Calculated properties

Ni4Rh (space group I4/m), double counting: fixed, kelvin: 600 | r²SCAN+DMFT at 600 K with a fixed double counting | proportion of states on the magnetic ions at the poorer edge of the DMFT band gap, defined as 0 if the gap is absent or set by a broad band 0.00 %
Fe2Co3Al (space group P-3m1), double counting: fixed, kelvin: 600 | r²SCAN+DMFT at 600 K with a fixed double counting | proportion of states on the magnetic ions at the poorer edge of the DMFT band gap, defined as 0 if the gap is absent or set by a broad band 0.00 %
Fe3Rh2Ga (space group Immm), double counting: fixed, kelvin: 600 | r²SCAN+DMFT at 600 K with a fixed double counting | proportion of states on the magnetic ions at the poorer edge of the DMFT band gap, defined as 0 if the gap is absent or set by a broad band 0.00 %
MAB phase Mn2AlB2 (space group Cmmm), double counting: fixed, kelvin: 600 | r²SCAN+DMFT at 600 K with a fixed double counting | proportion of states on the magnetic ions at the poorer edge of the DMFT band gap, defined as 0 if the gap is absent or set by a broad band 0.00 %
CuCrO4 (space group P21/m), double counting: following, kelvin: 600 | r²SCAN+DMFT at 600 K | proportion of states on the magnetic ions at the poorer edge of the DMFT band gap, defined as 0 if the gap is absent or set by a broad band 46 %
CaFe2Ni3 (space group P6/mmm), double counting: fixed, kelvin: 600 | r²SCAN+DMFT at 600 K with a fixed double counting | proportion of states on the magnetic ions at the poorer edge of the DMFT band gap, defined as 0 if the gap is absent or set by a broad band 0.00 %
Mn2AsTe (space group I-42d), double counting: fixed, kelvin: 600 | r²SCAN+DMFT at 600 K with a fixed double counting | proportion of states on the magnetic ions at the poorer edge of the DMFT band gap, defined as 0 if the gap is absent or set by a broad band 0.00 %
Zr3NbMoMnGe3 (space group Immm), double counting: fixed, kelvin: 1200 | r²SCAN+DMFT at 1200 K with a fixed double counting | proportion of states on the magnetic ions at the poorer edge of the DMFT band gap, defined as 0 if the gap is absent or set by a broad band 0.00 %
Ga4Ti7O16 (space group R-3m), u: 4.6, double counting: fixed, kelvin: 600 | r²SCAN+DMFT at 600 K with U = 4.6 eV and a fixed double counting | proportion of states on the magnetic ions at the poorer edge of the DMFT band gap, defined as 0 if the gap is absent or set by a broad band 0.00 %
Na9Ir8O24 (space group P-1), double counting: following, kelvin: 600 | r²SCAN+DMFT at 600 K | proportion of states on the magnetic ions at the poorer edge of the DMFT band gap, defined as 0 if the gap is absent or set by a broad band 0.00 %
CuHfF7 (space group P21), double counting: following, kelvin: 600 | r²SCAN+DMFT at 600 K | proportion of states on the magnetic ions at the poorer edge of the DMFT band gap, defined as 0 if the gap is absent or set by a broad band 39 %
PbCdRu2O7 (space group Imma), double counting: following, kelvin: 900 | r²SCAN+DMFT at 900 K | proportion of states on the magnetic ions at the poorer edge of the DMFT band gap, defined as 0 if the gap is absent or set by a broad band 0.00 %
Rh2FeGa (space group I4/mmm), double counting: fixed, kelvin: 600 | r²SCAN+DMFT at 600 K with a fixed double counting | proportion of states on the magnetic ions at the poorer edge of the DMFT band gap, defined as 0 if the gap is absent or set by a broad band 0.00 %
MnAs (space group P63/mmc), double counting: fixed, kelvin: 600 | r²SCAN+DMFT at 600 K with a fixed double counting | proportion of states on the magnetic ions at the poorer edge of the DMFT band gap, defined as 0 if the gap is absent or set by a broad band 0.00 %
Y2Co9Si (space group Immm), double counting: fixed, kelvin: 600 | r²SCAN+DMFT at 600 K with a fixed double counting | proportion of states on the magnetic ions at the poorer edge of the DMFT band gap, defined as 0 if the gap is absent or set by a broad band 0.00 %
CaLu2Rh2GeSi2 (space group Cmcm), double counting: fixed, kelvin: 600 | r²SCAN+DMFT at 600 K with a fixed double counting | proportion of states on the magnetic ions at the poorer edge of the DMFT band gap, defined as 0 if the gap is absent or set by a broad band 0.00 %